Simulation summary

With GGA-PBEsol, we obtain for the point defect Y$_\text{Fe}^{×}$ (site 2 of 2) in Y-Fe-Ga compound YFe$_{6}$Ga$_{6}$ (#71) (26-atom cell, from the pure elements) an E$_{f}$ of 2.6 eV.